| compound | symmetry | system | theory | Bader charge of Zr (one atom 4.7 Å from the defect's centre) [e] | Bader charge of O (one atom 5.1 Å from the defect's centre, the lower in value of 2 sorts there) [e] | Bader charge of O (one atom 5.1 Å from the defect's centre, the higher in value of 2 sorts there) [e] |
|---|---|---|---|---|---|---|
| monoclinic zirconium oxide | P2<sub>1</sub>/c | lanthanum-yttrium pair (La<sub>Zr</sub>–Y<sub>Zr</sub>), net charge 0 e | DFT-r2SCAN | 2.63 | -1.35 | -1.29 |